{"formula": "pristine Ta(110)", "case": "surface Ta atom (bonded to 10 Ta, and to F and 3 C of the adsorbate; 0.1 Å above the adsorbate-free surface's top heavy atom) beside reacted hexafluorobutadiene (split into 4 × F (on Ta) and C4F2 (on Ta)), adsorbed at a surface density of 0.81 × 10¹⁴ per cm²", "xc": "PBEsol ΔSCF on r²SCAN+rVV10 geometries", "remark": "its lab check passed, but had no case like this; other products may be lower", "binding energy of the Ta 4f7/2 photoemission line (zero at the Fermi level, calibrated using one measured line) [eV]": 22.49, "Ta 4f7/2 BE shift from the substrate signal [eV]": 0.92}
{"formula": "gas-phase reaction In(SiH3)Cl2 → In(SiH3)Cl + Cl", "xc": "a collision-limit estimate on r²SCAN-D4//PBE0-D3(BJ)", "remark": "not checked against measurements", "upper bound on log10(k∞/s⁻¹) at 200 °C": -24.5, "upper bound on log10(k∞/s⁻¹) at 300 °C": -17.2, "upper bound on log10(k∞/s⁻¹) at 400 °C": -12.1}
{"formula": "hydroxylated (101) face of α-cristobalite SiO2 with 4.9 OH nm⁻² present as single silanols", "case": "band of the bend of OH bonded to Hf (mixed with the bend of OH bonded to Hf and Si; Hf-O stretch of OH bonded to Hf; the lower in wavenumber of 2 such; one mode per cell) at the reacting site after the step Hf-O-H* + SiMe3(NMe2) → Hf-O-SiMe3* + HNMe2 (earlier: HfCl4 binds at O-H and loses Cl as HCl, then H2O replaces the grafted group's Cl with OH, releasing HCl (three times)), lateral cell size 1.6 nm²", "xc": "r²SCAN+rVV10", "remark": "such values missed their lab check in r2SCAN+rVV10; the product may have lower forms; less sure, as it couples to atoms that were held", "vibrational frequency in the harmonic approximation [1/cm]": 521}
{"formula": "single F atom inserted into amorphous Al60Ti40", "case": "averaged over supercells, no ZPE correction", "xc": "r2SCAN", "remark": "not checked against measurements; the chain of hops may not join up in DFT; for H in metallic glasses such barriers are mostly above the measured ones; a learned potential made the glass", "activation energy Qp for permeation from gaseous F2 on a per-atom basis [eV]": -2.21, "energy barrier to diffusion E_diff [eV]": 1.55}
{"formula": "monoclinic InGaZnO4 (indium gallium zinc oxide)", "sg": "P2/m", "case": "W_In center, Ga and Zn ordered in rows, charge +2, spin 1/2, on the In site with 6 O at a mean 2.19 Å, about Ci symmetry, nucleus: Zn with 4 O at 1.96 to 2.06 Å, 3.58 Å from the atom with the most spin, mean of 2 alike", "xc": "r²SCAN on HSE06 geometries", "remark": "sensitive to the k-mesh", "zinc-67 nuclear quadrupole coupling constant (NQCC) [MHz]": 9.60, "Voronoi spin population of the atom [electrons]": 0.002}
{"formula": "hydroxylated α-Al2O3(0001) (15.3 bridging OH/nm²)", "case": "ordered monolayer of the aminosilane C10H12F5NSi (O-H* + R-SiMe2(NMe2) → O-SiMe2R* + HNMe2, R = pentafluorophenyl)", "xc": "r²SCAN+rVV10 on rev-vdW-DF2 geometries", "remark": "this kind of calculation missed its lab check; at one density or more, includes a rearrangement of the surface", "grafting density giving the lowest per-molecule energy (of 2.04, 2.56 and 3.41) [molecules/nm²]": 2.04}
{"formula": "amorphous Ga-Zn oxide (Ga:Zn = 2:1)", "case": "O atom (bonded to 1 Ga and 2 Zn; 3.13 Å from the defect) at an O vacancy (charge 0; the missing O was bonded to 2 Ga and 1 Zn; nearest metals Ga at 1.5 Å, Ga at 1.6 Å, Zn at 1.6 Å, Zn at 3.7 Å and Ga at 3.8 Å)", "xc": "r2SCAN", "remark": "such values missed their lab check; a learned potential made the glass; the sign means little, as η is near 1", "¹⁷O C_Q [MHz]": -5.16, "electric field gradient asymmetry parameter": 0.94}
{"formula": "chlorine incorporated in place of oxygen in an amorphous In-Ga-O network (In-to-Ga ratio of 1 to 2)", "case": "oxygen site, original nearest neighbors: Ga 1.82 Å, In 2.10 Å, In 2.21 Å", "xc": "HSE06", "remark": "a learned potential made the glass; not checked against measurements; one site in one model", "Fermi level, counted upwards from the conduction band minimum, at which the ion takes two electrons and parts into a neutral O vacancy and a distant ion (charge +1) [eV]": 0.72}
{"formula": "luzonite AlGa3As4", "case": "Re_Ga center, alloy with an ordered atomic arrangement", "xc": "r²SCAN with HSE06 band edges", "E_ZPL (electron capture, initial charge +1) [eV]": 1.20, "relaxation energy E_rel (electron capture, initial charge +1) [eV]": 0.08, "spectral width of the emission at T = 300 K (e⁻ capture, initial q = +1) [eV]": 0.15}
{"formula": "amorphous In2O3", "case": "O atom (bonded to 3 In; 3.59 Å from the defect) at an O vacancy holding one H (charge +1; as H on metal; the missing O was bonded to 4 In; nearest metals In at 2.2 Å, In at 2.3 Å, In at 2.3 Å, In at 2.6 Å and In at 3.9 Å)", "xc": "r2SCAN", "remark": "such values missed their lab check; a learned potential made the glass", "¹⁷O C_Q [MHz]": 3.92, "electric field gradient asymmetry parameter": 0.77}
{"formula": "C-type Y2O3", "case": "Hf_Y-H_i, defect charge -1, C1 point symmetry", "xc": "HSE06 at r²SCAN's lattice", "average H–Y bond length over 4 bonds to the defect H [Å]": 2.315}
{"formula": "monoclinic Ga2O3", "case": "Si_Ga-Ti_Ga, charge +1, at a 4-fold site of Ga and a 6-fold site of Ga, Cs symmetry, local vibrational mode: the 2nd highest of 4, mainly a stretch of O-Si", "xc": "r2SCAN", "remark": "its lab check passed, but had no case like this", "isotopic shift Δν in the harmonic approximation (³⁰Si relative to ²⁸Si at the Si atom of the defect) [1/cm]": -10.9, "harmonic isotopic shift on replacing ¹⁶O with ¹⁸O at a site 1.65 Å from the defect's Si [1/cm]": -17.0}